{"formula": "Mo2GaB2", "sg": "Pmmn", "xc": "DFT (PBEsol)", "modulus of rigidity (G) [GPa]": 161, "Young's modulus (Y) [GPa]": 400}
{"formula": "SrPd₅", "sg": "P6/mmm", "case": "(112̄0)-oriented surface", "xc": "DFT (r2SCAN)", "vacuum work function [eV]": 4.04}
{"formula": "BaMg₄Si₂", "sg": "P4₂/mnm", "xc": "DFT (r2SCAN)", "net spin moment [μB per atom]": 0.00}
{"formula": "FeNiPt₂", "sg": "P4/mmm", "case": "(111)-oriented surface", "xc": "DFT (r2SCAN)", "vacuum work function [eV]": 5.15}
{"formula": "ScAl₃C₃", "sg": "P6₃/mmc", "xc": "DFT (r2SCAN)", "E_f [eV per atom]": -0.49}
{"formula": "Lu2ZrWRu4", "sg": "R-3m", "case": "(01-15) surface", "xc": "DFT (r2SCAN)", "specific surface energy [J/m²]": 2.21}
{"formula": "Al₁₆AsP₁₅", "sg": "P2/m", "xc": "an optimally tuned hybrid with spin-orbit coupling", "calculated E_gap [eV]": 2.17}
{"formula": "HfTiSi₃Se", "sg": "Cmcm", "case": "(010)-oriented surface", "xc": "DFT (r2SCAN)", "vacuum work function [eV]": 4.84}
{"formula": "potassium trivanadate", "sg": "P2₁/m", "case": "(001)-oriented surface", "xc": "r2SCAN+rVV10", "specific surface energy [J/m²]": 0.30}
{"formula": "Cd₄B₆O₁₃", "sg": "I4̄3m", "xc": "DFT (r2SCAN)", "electron effective mass m* [m0]": 0.58}
{"formula": "zinc-blende GaAs", "sg": "F-43m", "xc": "the study of doping limits (r2SCAN, against HSE06's band edges)", "depth of the n-type pinning level below the bottom of the conduction band [eV]": -0.34, "p-type doping limit above the VBM [eV]": -0.92}
{"formula": "AlTi₈Sn₇F₄₈", "sg": "P4/mmm", "xc": "hybrid DFT (HSE06)", "calculated band gap in the presence of spin-orbit coupling [eV]": 1.47}
{"formula": "Pd₃Sn₂S₂", "sg": "R3̄m", "xc": "DFT (r2SCAN)", "E_f [eV per atom]": -0.43}
{"formula": "Pd₃Bi₂S₂", "sg": "I2₁3", "xc": "DFT (PBEsol)", "net spin moment [μB per atom]": 0.00}
{"formula": "TiMoTe₄", "sg": "C2/m", "xc": "r2SCAN+D4", "average volume per atom [A^3/atom]": 27.2}
{"formula": "NiPt", "sg": "P3̄m1", "xc": "DFT (r2SCAN)", "mass per unit volume [g/cm³]": 15.77, "decomposition energy (negative if stable) [meV per atom]": 23, "energy of cohesion [eV per atom]": 5.28, "electronic DOS g(E_F) [per eV per atom]": 0.59}